VNb4N6 (P-6c2); DFT-r2SCAN; magnetization M 0.10 μB/atom
VNb2O5 (P21/c); r²SCAN+U; magnetization M 0.00 μB/atom
CaMn2Fe14O24 (C2/m); r²SCAN+U; magnetization M 0.98 μB/atom
AgCoAs (P21/c); r²SCAN+rVV10; magnetization M 0.06 μB/atom
Mn3Cu2Te4 (Pbcn); DFT-r2SCAN; magnetization M 0.00 μB/atom
TiPb3O4 (Pm); r²SCAN+U+rVV10; magnetization M 0.00 μB/atom
TaInN (Pmc21); DFT-r2SCAN; magnetization M 0.00 μB/atom
MgHfZn2 (I4/mmm); DFT-PBEsol; magnetization M 0.00 μB/atom
Al3RhFe2 (C2/m); DFT-r2SCAN; magnetization M 0.00 μB/atom
Al4Si3 (R3); DFT-r2SCAN; magnetization M 0.00 μB/atom
FeYSi (P4/nmm); BEEF-vdW; magnetization M 0.00 μB/atom
MnRb4Cl6 (R-3c); r²SCAN+U+rVV10 (remark: the magnetic order is undecided); magnetization M 0.00 μB/atom
NiCo (Fd-3m); DFT-r2SCAN; magnetization M 1.26 μB/atom [measured: Co0.5Ni0.5 (alloy, Fm-3m): saturation moment per atom = 1.14 μB]
FeCuLu2O5 (R3m); r²SCAN+U; magnetization M 0.00 μB/atom
Li2TaO4H (I-4); DFT-r2SCAN; magnetization M 0.00 μB/atom
Nb2TiO6 (P321); DFT-r2SCAN; magnetization M 0.22 μB/atom
InWCa3As5 (P63/m); DFT-r2SCAN; magnetization M 0.00 μB/atom
AgCsI2 (C2/c); DFT-r2SCAN; magnetization M 0.00 μB/atom
SnFr4Te4 (P-43m); r²SCAN+rVV10; magnetization M 0.00 μB/atom
Li5Fe3Ti2O10 (P1); r²SCAN+U; magnetization M 0.00 μB/atom
Y9Sb7O24 (R3m); r²SCANh; magnetization M 0.00 μB/atom
CuOHBr (P41212); r²SCAN+rVV10; magnetization M 0.00 μB/atom
MoNaAsS (Pm); r²SCAN+rVV10; magnetization M 0.00 μB/atom
SrSc3As3 (P4/nmm); DFT-r2SCAN (remark: the magnetic order is undecided); magnetization M 0.06 μB/atom
PtSb2S4 (P21/m); HSE06+D3; magnetization M 0.00 μB/atom
MnZrGeN3 (P-1); DFT-r2SCAN; magnetization M 0.00 μB/atom
CoY2Se2F4 (P3m1); r²SCAN+rVV10; magnetization M 0.00 μB/atom
RuNbCrSe6 (C2/m); r²SCAN+rVV10 (remark: the magnetic order is undecided); magnetization M 0.26 μB/atom
V4CP2 (Pbam); DFT-r2SCAN; magnetization M 0.00 μB/atom
FeMnAs2 (Pmn21); DFT-r2SCAN; magnetization M 0.25 μB/atom
Mn2TcC (Pnma); DFT-PBEsol; magnetization M 0.00 μB/atom
Zn3La2P4 (P21/m); r²SCAN+rVV10; magnetization M 0.00 μB/atom